Simulation summary

compound; system; theory; remark; result
densified glassy SiO₂; reaction Si-O + NH3 → Si-NH2 + H-O of one molecule with one Si-O bond, at one 1.62 Å bond picked as typical, with the attacked Si bonded to 4 O, and the leaving O to 2 Si at an angle of 125° to the bond; rev-vdW-DF2 on r2SCAN+rVV10 geometries; "barely checked against measurements; the glass is a bond-switching model; probably about 0.2 eV too low, to judge by coupled cluster on molecules; a higher saddle may lie on the way"; energy of the transition state with respect to the separated reactants (free molecule and glass) 2.31 eV
Si(100)-(2×1):Cl with one Cl on each dimer atom; "etch step Cl(g) → Cl (on its neighbour Si), with the surface's C-Si (the named bond) parted (the first reaction of Cl• near the C-Si dimer bond of (*Si)2(*SiCl)CCl; C in place of the reacting Si atom), 1.18 nm² cell"; r2SCAN+rVV10; "this method missed its lab check on barriers; another bond may react more easily; semilocal DFT tends to lower or remove radicals' barriers; the etchant has already bound at the start; the saddle may be that of another motion; without the halogen atom's spin-orbit coupling"; E_TS − E_separated reactants -0.29 eV
Hf₂Si₂O₅N₂ in the amorphous state; reaction Si-O + NH3 → Si-NH2 + H-O of one molecule with one Si-O bond, at one 1.59 Å bond picked for a low transition state, with the attacked Si bonded to 3 O and 1 N, and the leaving O to 1 Si and 1 Hf at an angle of 132° to the bond; r2SCAN+rVV10; "barely checked against measurements; a learned potential made the glass; other bonds change too; probably about 0.2 eV too low, to judge by coupled cluster on molecules; the search is unsure in glasses with a metal; the highest of 3 saddles"; energy of the transition state with respect to the separated reactants (free molecule and glass) 0.43 eV
GeSe in the amorphous state; reaction Ge-Se + H2 → Ge-H + H-Se of one molecule with one Ge-Se bond, at one 2.48 Å bond picked for a low transition state, with the attacked Ge bonded to 2 Se and 2 Ge, and the leaving Se to 2 Ge at an angle of 86° to the bond; rev-vdW-DF2 on r2SCAN+rVV10 geometries; "barely checked against measurements; a learned potential made the glass; probably about 0.2 eV too low, to judge by coupled cluster on molecules"; "energy of the transition state with respect to the separated reactants (free molecule and glass) 0.98 eV; energy barrier relative to the most stable pre-reaction complex at the bond 0.94 eV"